Calculated properties

When Hf$_{2}$Y$_{2}$N$_{3}$ (space group R$\bar{3}$m, #166) is calculated with r²SCAN, the area-averaged γ of the equilibrium crystal shape (ECS) is 1.239 J/m^2, the percentage area of the main crystallographic form in the equilibrium habit is 46 %, the Wulff shape flatness is 1, the elongation ratio of the Wulff shape is 1.1, the ECS sphericity is 0.86 and the formation energy of a 5 nm nanoparticle is -1.430 eV/atom.
When GaCsS$_{2}$-mC16 (space group C2/c, #15) is calculated with r²SCAN, the area-averaged γ of the equilibrium crystal shape (ECS) is 0.16 J/m^2, the percentage area of the main crystallographic form in the equilibrium habit is 40 %, the Wulff shape flatness is 1.22, the elongation ratio of the Wulff shape is 3.34, the ECS sphericity is 0.76 and the formation energy of a 5 nm nanoparticle is -1.200 eV/atom.
When Ru$_{4}$TaHf$_{3}$ (space group Im$\bar{3}$m, #229) is calculated with r²SCAN, the area-averaged γ of the equilibrium crystal shape (ECS) is 2.39 J/m^2, the Wulff shape flatness is 1, the elongation ratio of the Wulff shape is 1, the ECS sphericity is 0.95 and the formation energy of a 5 nm nanoparticle is -0.421 eV/atom.
We ran r²SCAN on Re$_{4}$WTi$_{5}$ (space group R$\bar{3}$m, #166) (remark: with most of the surface rearranged) and found that its area-averaged γ of the equilibrium crystal shape (ECS) is 2.79 J/m^2, its percentage area of the main crystallographic form in the equilibrium habit is 18.1 %, its Wulff shape flatness is 1, its elongation ratio of the Wulff shape is 1.02, its ECS sphericity is 0.97 and its formation energy of a 5 nm nanoparticle is 0.013 eV/atom.